When a configurationally random alloy of Zr$_{2.25}$Ti$_{0.75}$Si [P4$_2$/n, No. 86] is calculated with r2SCAN, the E$_{form}$ is -0.5 eV per atom.
We ran r2SCAN on the (111) face of thortveitite-type scandium digermanate [C2/m, No. 12] (terminated by O over O and Sc) and found that its out-of-plane displacement of outer oxygen atoms (positive away from the slab centre) is -0.08 Å.